We ran r²SCAN molecular dynamics on the recoil ejection of Mo from the surface of initially clean Mo(110) with 4.8 Cl atoms added per nm² (kick along the outward normal to the Mo atom, which has 10 Mo-Mo and 2 Mo-Cl bonds to the surface and lies 1.82 Å below the highest atom, 0.84 nm² cell at 0 K, one trajectory after a recoil of 9.989 eV) and found that its kinetic energy of the Mo along the normal (at 13.31 fs) is 8.42 eV, its kinetic energy of the Mo along the normal (at 25.01 fs) is 5.84 eV, its kinetic energy of the Mo along the normal (at 42.11 fs) is 3.90 eV, its kinetic energy of the Mo along the normal (at 62.17 fs) is 2.87 eV, its kinetic energy of the Mo along the normal (at 85.78 fs) is 1.97 eV and its kinetic energy of the Mo along the normal (at 112.5 fs) is 1.27 eV.